{"formula": "Ba4AsBr5", "sg": "Immm", "xc": "MACE-MPA-0+D3(BJ) (machine-learned potential)", "shear modulus (Hill average) [GPa]": 11.33, "Young's modulus (Hill average) [GPa]": 29.19, "Poisson's ratio (Hill average)": 0.288, "longitudinal speed of sound in a polycrystal [km/s]": 2.970, "transverse speed of sound in a polycrystal [km/s]": 1.621, "elastic Debye temperature [K]": 158.1}
{"formula": "Si8Ge5Sn3", "sg": "P3m1", "case": "Mn substituting for Si (site 5 of 8), 1 in 24", "xc": "PBEsol0", "computed gap between filled and empty levels [eV]": 0.000, "net spin moment of the cell [μB]": 3, "largest spin moment on one atom [μB]": 4.015}
{"formula": "La2Zn6Ge3", "sg": "P-62m", "case": "indium dopant on a zinc site (7-fold site), 1 out of 18", "xc": "DFT-LDA", "remark": "doubtful: it includes the strain energy of another functional's geometry", "substitution energy [eV]": 0.6}
{"formula": "Y8SiAs4S3", "sg": "R-3m", "case": "neutral neon in an interstitial position, periodic cell with 32 atoms", "xc": "DFT (PBEsol)", "density of states within about 0.4 eV of the Fermi level [states/eV per atom]": 0.228}